compound & space group & case & theory & result \\
\hline
NbTi2Si6 & No. 21 & +0.75% [010] uniaxial strain & PET-OMAD-S (machine-learned potential) & average volume per atom 14.1 Å^3/atom \\
WVO4 & Pmn21 & -1.5% biaxial strain in the (010) plane & GGA-PBE & maximum distance from V to its first-shell neighbors 2.024 Å; out-of-plane strain ε⊥ for the (010) orientation 1.574 % \\